Calculated properties

1. LiAgSr2As2 [P-4m2]: PBEsol E$_{mix}$ (ref. LiSrAs and AgSrAs, both P4/nmm) -20.39 meV per atom